Computed values

| crystal | symmetry | method | theoretical band gap [eV] |
|---|---|---|---|
| orthorhombic Co5Ni3Cu2 | Amm2 | DFT-r2SCAN | 0.00 |